We ran HSE06+D3(BJ) on trigonal ZrHf2SSe5 in P3m1, trigonal and found that its bulk modulus B is 44 GPa.